| Compound | Symmetry | Case | Functional | Result |
|---|---|---|---|---|
| Ni1 Os1 Sb4 | P21/c | - | DFT-r2SCAN | mass per unit volume 9.37 g/cm3; ΔE vs. competing phases 56 meV per atom; cohesion energy 3.91 eV atom⁻¹; density of states at the Fermi level 0.10 per eV per atom |
| Al1 Bi7 Ge8 Te20 | P3m1 | non-spin-polarized | r2SCAN+D4 | mass per unit volume 6.86 g/cm3 |
| MgZnS2 | P-4m2 | - | DFT-r2SCAN | mass per unit volume 3.03 g/cm3; ΔE vs. competing phases 31 meV per atom; cohesion energy 3.57 eV atom⁻¹ |
| As4 Ga2 Ge1 Zn1 | I-42m | - | r2SCAN+rVV10 | mass per unit volume 5.35 g/cm3; ΔE vs. competing phases 2 meV per atom; cohesion energy 3.33 eV atom⁻¹ |